Simulation summary

[BEEF-vdW] monoclinic Ir2CoGe4(110) (C2/m), film thickness 9.8 Å (remark: doubtful: it includes the strain energy of another functional's geometry): surface energy = 1.41 J/m²
[r2SCAN+D3(BJ)] HfTiPd4Al2 (P-6m2), (11-20) surface, 8.4 Å film: surface energy = 2.22 J/m²
[optB88-vdW] tetragonal Zr5AgIn4(110) (P4/mmm), film thickness 8.8 Å (remark: doubtful: it includes the strain energy of another functional's geometry): surface energy = 1.46 J/m²
[LDA] monoclinic Hf2Ni2Zn3(100) (C2/m), film thickness 8.2 Å (remark: doubtful: it includes the strain energy of another functional's geometry): surface energy = 2.21 J/m²
[PBEsol] monoclinic Ni3Sn2Sb2(010) (Cm), film thickness 10.1 Å: surface energy = 1.05 J/m²
[PBEsol] Li2TlAsI6 (R-3), (10-10) surface, 8.3 Å film: surface energy = 0.14 J/m²
[SevenNet-l3i5 (machine-learned potential)] Co8Cu (I4/mmm), (001) surface, 7.0 Å film: surface energy = 2.21 J/m²
[HSE06] Pd2Ge (I4/mmm), (101) surface, 13.3 Å film (remark: doubtful: it includes the strain energy of another functional's geometry): surface energy = 0.81 J/m²